First-principles data

According to PBE, tetragonal NbHfSr2O6 (P4/mmm) has a near-Fermi-level density of states (DOS, window half-width ≈ 0.2 eV) of 0.250 states/eV per atom. At the r2SCAN level, trigonal CSi3 (P3m1) (-0.5% (0001) biaxial strain) shows a near-Fermi-level density of states (DOS, window half-width ≈ 0.2 eV) of 0.154 states/eV per atom, a strain energy E_s of 0.422 meV/atom and a direction-averaged in-plane stress σ_ip (positive for tension) of -1.026 GPa. At the rev-vdW-DF2 level, trigonal MoSnSSe3 (P3m1) shows a near-Fermi-level density of states (DOS, window half-width ≈ 0.2 eV) of 0.354 states/eV per atom. According to LDA, tetragonal Ni2FeGe (P4/mmm) (-1% (001) biaxial strain) (remark: not the ground state) has a near-Fermi-level density of states (DOS, window half-width ≈ 0.2 eV) of 0.825 states/eV per atom, a ⟨v_F⟩ of 1.823 10⁵ m/s, a spin polarization near the Fermi level of -71.80 % and a largest local spin magnetic moment μ_spin of 1.972 μ_B. According to PBE, L10-ordered GaMn (at 9 GPa) has a near-Fermi-level density of states (DOS, window half-width ≈ 0.2 eV) of 0.449 states/eV per atom, a ⟨v_F⟩ of 5.368 10⁵ m/s, a spin polarization near the Fermi level of -25.17 % and a largest local spin magnetic moment μ_spin of 2.377 μ_B. At the WC level, monoclinic Nb2NAsO (P2/m) (at 6 GPa) shows a near-Fermi-level density of states (DOS, window half-width ≈ 0.2 eV) of 0.497 states/eV per atom. At the PBEsol level, Hg3SeTe2 (C222) shows a near-Fermi-level density of states (DOS, window half-width ≈ 0.2 eV) of 0.037 states/eV per atom. At the TPSS level, tetragonal Bi4AlCdSr2 (I-4m2) (-4.5% (001) biaxial strain) shows a near-Fermi-level density of states (DOS, window half-width ≈ 0.2 eV) of 0.366 states/eV per atom. According to SCAN, trigonal MoW2 (P-3m1) (-1.5% (0001) biaxial strain) has a near-Fermi-level density of states (DOS, window half-width ≈ 0.2 eV) of 0.450 states/eV per atom and a ⟨v_F⟩ of 8.623 10⁵ m/s. At the PBE level, rhombohedral TaZrCN (R3m) (+3% (0001) biaxial strain) shows a near-Fermi-level density of states (DOS, window half-width ≈ 0.2 eV) of 0.331 states/eV per atom, a ⟨v_F⟩ of 7.116 10⁵ m/s, a strain energy E_s of 32.23 meV/atom and a direction-averaged in-plane stress σ_ip (positive for tension) of 14.27 GPa. According to LDA, eta2-CuAl ([100] axis strained by +1.6%, remaining dimensions unchanged) has a near-Fermi-level density of states (DOS, window half-width ≈ 0.2 eV) of 0.205 states/eV per atom. According to PBEsol, rhombohedral FeCdOS (R3m) has a near-Fermi-level density of states (DOS, window half-width ≈ 0.2 eV) of 0.703 states/eV per atom, a ⟨v_F⟩ of 1.890 10⁵ m/s, a spin polarization near the Fermi level of -54.14 % and a largest local spin magnetic moment μ_spin of 3.261 μ_B. At the PW91 level, hexagonal PbGe2C (P-6m2) shows a near-Fermi-level density of states (DOS, window half-width ≈ 0.2 eV) of 0.130 states/eV per atom, an isotropic shear modulus μ (Hill approximation) of 37.46 GPa, a polycrystalline Young's modulus (Hill) of 92.40 GPa, an elastic stiffness c11 of 116.2 GPa, an elastic stiffness c12 of 34.88 GPa and an elastic stiffness c13 of 22.63 GPa. At the PBE level, RuNiGe2 (P21) (remark: doubtful) shows a near-Fermi-level density of states (DOS, window half-width ≈ 0.2 eV) of 0.207 states/eV per atom. At the LDA level, C15 W2Zr shows a near-Fermi-level density of states (DOS, window half-width ≈ 0.2 eV) of 0.482 states/eV per atom. At the PBE level, trigonal Bi2NiRu (P-3m1) (+1.6% (0001) biaxial strain) shows a near-Fermi-level density of states (DOS, window half-width ≈ 0.2 eV) of 0.769 states/eV per atom, a strain energy E_s of 4.700 meV/atom and a direction-averaged in-plane stress σ_ip (positive for tension) of 2.290 GPa. According to PBEsol, cubic Fe3Mn (Pm-3m) (+1.5% (001) biaxial strain, out-of-plane dimension fixed) (remark: doubtful) has a near-Fermi-level density of states (DOS, window half-width ≈ 0.2 eV) of 1.658 states/eV per atom, a ⟨v_F⟩ of 2.729 10⁵ m/s, a strain energy E_s of 9.353 meV/atom and a direction-averaged in-plane stress σ_ip (positive for tension) of 9.662 GPa. According to AM05, orthorhombic Nb3TaAs2P2 (Pmm2) has a near-Fermi-level density of states (DOS, window half-width ≈ 0.2 eV) of 0.171 states/eV per atom. At the PBE level, hexagonal Al4Ag (P-6m2) (+2% (11-20) biaxial strain, out-of-plane dimension fixed) shows a near-Fermi-level density of states (DOS, window half-width ≈ 0.2 eV) of 0.376 states/eV per atom. According to PBE, rhombohedral Ga2B2PSb3 (R3m) has a near-Fermi-level density of states (DOS, window half-width ≈ 0.2 eV) of 0.077 states/eV per atom. According to revPBE, orthorhombic Sn8AuPd (C222) has a near-Fermi-level density of states (DOS, window half-width ≈ 0.2 eV) of 0.452 states/eV per atom. At the revPBE level, orthorhombic NbTaP2 (Pmm2) (remark: doubtful) shows a near-Fermi-level density of states (DOS, window half-width ≈ 0.2 eV) of 0.098 states/eV per atom. At the LDA level, hexagonal Mn2In2N3Cl3 (P-6m2) shows a near-Fermi-level density of states (DOS, window half-width ≈ 0.2 eV) of 0.181 states/eV per atom, a spin polarization near the Fermi level of 70.18 % and a largest local spin magnetic moment μ_spin of 3.899 μ_B. According to PBEsol, rhombohedral Ni4PtFe3 (R-3m) (+2.25% (0001) biaxial strain) has a near-Fermi-level density of states (DOS, window half-width ≈ 0.2 eV) of 1.019 states/eV per atom, a spin polarization near the Fermi level of -69.40 %, a largest local spin magnetic moment μ_spin of 2.704 μ_B, a strain energy E_s of 14.22 meV/atom and a direction-averaged in-plane stress σ_ip (positive for tension) of 8.884 GPa. According to rev-vdW-DF2, hexagonal WPH (P-6m2) has a near-Fermi-level density of states (DOS, window half-width ≈ 0.2 eV) of 0.278 states/eV per atom. At the TPSS level, trigonal PtRhP2F2 (P3m1) (at 1.5 GPa) shows a near-Fermi-level density of states (DOS, window half-width ≈ 0.2 eV) of 0.382 states/eV per atom. According to AM05, westerveldite (iron arsenide) (remark: not the ground state) has a near-Fermi-level density of states (DOS, window half-width ≈ 0.2 eV) of 0.813 states/eV per atom, a spin polarization near the Fermi level of -64.38 % and a largest local spin magnetic moment μ_spin of 0.498 μ_B. Measurements on it find an ordered moment of 0.5 μB (MnP type, for Fe, double helix magnetic order). According to PBE, Ta2Si (I4/mcm) (+3% biaxial strain in the (100) plane, other dimensions held) has a near-Fermi-level density of states (DOS, window half-width ≈ 0.2 eV) of 0.565 states/eV per atom. At the r2SCAN level, tetragonal SnInTe2 (P4/mmm) shows a near-Fermi-level density of states (DOS, window half-width ≈ 0.2 eV) of 0.392 states/eV per atom and a ⟨v_F⟩ of 6.333 10⁵ m/s. At the vdW-DF-cx level, monoclinic MnVTa2 (P2/m) (-2% (001) biaxial strain) shows a near-Fermi-level density of states (DOS, window half-width ≈ 0.2 eV) of 0.949 states/eV per atom, a ⟨v_F⟩ of 3.792 10⁵ m/s and a direction-averaged in-plane stress σ_ip (positive for tension) of -5.664 GPa. At the LDA level, hexagonal TiGe (P6_3/mmc) shows a near-Fermi-level density of states (DOS, window half-width ≈ 0.2 eV) of 0.297 states/eV per atom and a ⟨v_F⟩ of 3.019 10⁵ m/s. At the RPBE level, trigonal VGaC2 (P3m1) (+4.5% uniaxial strain parallel to [0001]) (remark: doubtful) shows a near-Fermi-level density of states (DOS, window half-width ≈ 0.2 eV) of 0.256 states/eV per atom.